Computed values

| Formula | Space group | System | Method | Result |
|---|---|---|---|---|
| Cs2YBiS4 | P2/m | - | PBE0 | calculated E_gap 3.3 eV |
| Co₃Ag₂Cu | C2/m | on the lattice of Co3Pt2Cu | DFT-r2SCAN | average nearest-neighbour interatomic distance 2.473 angstrom; Ag-site bond length averaged over the 12 nearest neighbours 2.657 angstrom |
| FeSi-type PtAl | - | -1.6% uniaxial strain along [001] | PBEsol+SOC | cell volume per atom 14 Å3/atom |
| In₂Ga₂As₃Sb | Fmm2 | - | DFT-PBEsol | cell volume per atom 27 Å3/atom |